First-principles data

orthorhombic O13 Pb4 Ta2 Ti2 in C2221, no. 20 by HSE06 => computed least direct gap 2.77 eV, density 8.70 g/cm³, energy above competing phases -5 meV/atom
tetragonal Ge4 Hf1 Ta2 Y2 in P41, no. 76 by r²SCAN => formation energy -0.78 eV per atom
orthorhombic Ni3 Si4 Zr2(111) in Cmce, no. 64, without spin polarization by r²SCAN => surface energy 1.98 J/m²
cubic Be1 Co2 Si1 in Fm-3m, no. 225 by r²SCAN => shear modulus 137 GPa, Young's modulus 346 GPa
KCr2Te4 in R-3m by r²SCAN+rVV10 => bulk modulus 40 GPa
trigonal Ag9 S8 Sr3 in P-3m1, no. 164 by r²SCAN => formation energy -0.78 eV per atom
monoclinic Au1 Mg1 Na1 O4 Sn1 in P21/c, no. 14 by r²SCAN => magnetic moment 0.00 μB per atom
monoclinic ZnC2O4·2H2O in C2/c, no. 15 by r²SCAN => shear modulus 15 GPa, Young's modulus 39 GPa
hexagonal B32 Cs1 Li6 Ti12 in P6/mmm, no. 191 by r²SCAN => formation energy -0.82 eV per atom
monoclinic Cd1 Cl1 H1 Hg1 S3 Zn1 in P21/m, no. 11 by HSE06+D3 => computed band gap 2.47 eV
trigonal C2 Tl2 Zr3 in P-3m1, no. 164 by r²SCAN => formation energy -0.69 eV per atom
monoclinic In2 Na2 Se6 Si1 in Cc, no. 9 by r²SCAN+rVV10 => volume 27.9 Å³ per atom